Relaxed structures from a DFT study of the gas-phase oxidative addition Rh(EtCp)(CO) + GeH4 → RhH(EtCp)(GeH3)(CO)

They can include metastable forms and fragments. Learned potentials proposed many of the starting structures.

A free molecule (8 C, 1 Ge, 13 H, 1 O and 1 Rh atoms, singlet), relaxed in ωB97X-D3(BJ):
24
pbc="F F F"
Rh 1.201 0.383 0.602
C -1.823 -1.774 -0.86
H -2.305 -2.194 -1.756
H -0.818 -2.215 -0.774
H -2.414 -2.091 0.014
C -1.741 -0.253 -0.954
H -2.759 0.173 -1.01
H -1.241 0.043 -1.891
C -1.033 0.396 0.205
C -0.817 -0.152 1.496
H -1.1 -1.153 1.819
C -0.201 0.852 2.33
H 0.066 0.733 3.379
C -0.025 2.017 1.549
H 0.419 2.954 1.881
C -0.488 1.73 0.221
H -0.51 2.43 -0.614
C 2.467 -0.877 1.089
O 3.265 -1.646 1.372
Ge 1.778 -0.076 -1.672
H 3.278 -0.326 -1.928
H 1.026 -1.329 -2.184
H 1.346 1.095 -2.583
H 2.427 1.279 0.269
